DFT results

scalar-relativistic r²SCAN run on free pair of neutral neon and iridium atoms, lowest-energy electronic solution found finished: highest occupied molecular orbital (HOMO) energy at r = 0.6 Å = -4.83 eV, highest occupied molecular orbital (HOMO) energy at r = 0.7 Å = -4.64 eV, highest occupied molecular orbital (HOMO) energy at r = 0.8 Å = -4.23 eV, highest occupied molecular orbital (HOMO) energy at r = 0.9 Å = -3.46 eV, highest occupied molecular orbital (HOMO) energy at r = 1 Å = -2.93 eV, highest occupied molecular orbital (HOMO) energy at r = 1.1 Å = -3.04 eV
scalar-relativistic r²SCAN run on free pair of neutral molybdenum and thallium atoms, lowest-energy electronic solution found finished: highest occupied molecular orbital (HOMO) energy at r = 0.4 Å = -3.39 eV, highest occupied molecular orbital (HOMO) energy at r = 0.45 Å = -3.44 eV, highest occupied molecular orbital (HOMO) energy at r = 0.5 Å = -4.41 eV, highest occupied molecular orbital (HOMO) energy at r = 0.6 Å = -4.21 eV, highest occupied molecular orbital (HOMO) energy at r = 0.7 Å = -4.06 eV, highest occupied molecular orbital (HOMO) energy at r = 0.8 Å = -3.88 eV
scalar-relativistic r²SCAN run on an isolated pair of neutral Ar and Sb atoms, lowest electronic state found finished: highest occupied molecular orbital (HOMO) energy at r = 3.25 Å = -5.48 eV, highest occupied molecular orbital (HOMO) energy at r = 3.5 Å = -5.64 eV, highest occupied molecular orbital (HOMO) energy at r = 3.75 Å = -5.73 eV
scalar-relativistic r²SCAN run on free pair of neutral chlorine and ruthenium atoms, lowest-energy electronic solution found finished: highest occupied molecular orbital (HOMO) energy at r = 0.6 Å = -5.62 eV, highest occupied molecular orbital (HOMO) energy at r = 0.7 Å = -5.86 eV, highest occupied molecular orbital (HOMO) energy at r = 0.8 Å = -5.02 eV, highest occupied molecular orbital (HOMO) energy at r = 0.9 Å = -4.20 eV, highest occupied molecular orbital (HOMO) energy at r = 1 Å = -4.49 eV, highest occupied molecular orbital (HOMO) energy at r = 1.1 Å = -5.09 eV
scalar-relativistic r²SCAN run on free pair of neutral oxygen and gallium atoms, lowest-energy electronic solution found finished: highest occupied molecular orbital (HOMO) energy at r = 1.5 Å = -7.07 eV
scalar-relativistic r²SCAN run on free pair of neutral carbon and tin atoms, lowest-energy electronic solution found finished: highest occupied molecular orbital (HOMO) energy at r = 1.6 Å = -5.95 eV, highest occupied molecular orbital (HOMO) energy at r = 1.8 Å = -5.41 eV
scalar-relativistic r²SCAN run on free pair of neutral potassium and rubidium atoms, lowest-energy electronic solution found finished: highest occupied molecular orbital (HOMO) energy at r = 2 Å = -2.80 eV, highest occupied molecular orbital (HOMO) energy at r = 2.2 Å = -2.80 eV, highest occupied molecular orbital (HOMO) energy at r = 2.4 Å = -2.79 eV, highest occupied molecular orbital (HOMO) energy at r = 2.6 Å = -2.77 eV, highest occupied molecular orbital (HOMO) energy at r = 2.8 Å = -2.74 eV, highest occupied molecular orbital (HOMO) energy at r = 3 Å = -2.71 eV
scalar-relativistic r²SCAN run on free pair of neutral boron and calcium atoms, lowest-energy electronic solution found finished: highest occupied molecular orbital (HOMO) energy at r = 0.8 Å = -3.90 eV, highest occupied molecular orbital (HOMO) energy at r = 0.9 Å = -3.88 eV, highest occupied molecular orbital (HOMO) energy at r = 1 Å = -3.92 eV, highest occupied molecular orbital (HOMO) energy at r = 1.1 Å = -3.92 eV, highest occupied molecular orbital (HOMO) energy at r = 1.2 Å = -3.80 eV, highest occupied molecular orbital (HOMO) energy at r = 1.3 Å = -3.53 eV
scalar-relativistic r²SCAN run on free pair of neutral rubidium and silver atoms, lowest-energy electronic solution found finished: highest occupied molecular orbital (HOMO) energy at r = 2.2 Å = -3.51 eV, highest occupied molecular orbital (HOMO) energy at r = 2.4 Å = -3.51 eV, highest occupied molecular orbital (HOMO) energy at r = 2.6 Å = -3.47 eV
scalar-relativistic r²SCAN run on free pair of neutral copper and germanium atoms, lowest-energy electronic solution found finished: highest occupied molecular orbital (HOMO) energy at r = 0.25 Å = -6.65 eV, highest occupied molecular orbital (HOMO) energy at r = 0.3 Å = -6.74 eV, highest occupied molecular orbital (HOMO) energy at r = 0.35 Å = -4.00 eV, highest occupied molecular orbital (HOMO) energy at r = 0.4 Å = -3.03 eV, highest occupied molecular orbital (HOMO) energy at r = 0.45 Å = -3.30 eV, highest occupied molecular orbital (HOMO) energy at r = 0.5 Å = -3.34 eV
scalar-relativistic r²SCAN run on free pair of neutral potassium and manganese atoms, lowest-energy electronic solution found finished: highest occupied molecular orbital (HOMO) energy at r = 1.1 Å = -4.13 eV, highest occupied molecular orbital (HOMO) energy at r = 1.2 Å = -4.30 eV, highest occupied molecular orbital (HOMO) energy at r = 1.3 Å = -3.82 eV, highest occupied molecular orbital (HOMO) energy at r = 1.4 Å = -3.49 eV, highest occupied molecular orbital (HOMO) energy at r = 1.5 Å = -2.97 eV, highest occupied molecular orbital (HOMO) energy at r = 1.6 Å = -3.12 eV
scalar-relativistic r²SCAN run on free pair of neutral silicon and palladium atoms, lowest-energy electronic solution found finished: highest occupied molecular orbital (HOMO) energy at r = 1.8 Å = -4.56 eV, highest occupied molecular orbital (HOMO) energy at r = 2 Å = -4.58 eV